Computed values

formula, symmetry, method, density [g/cm³], energy above competing phases [meV/atom], cohesive energy [eV/atom], experimental value
Na₄SiO₄, Fddd, r2SCAN meta-GGA, 2.61, 25, 4.51, Na4SiO4 (hexagonal): density = 2.5 g/cm³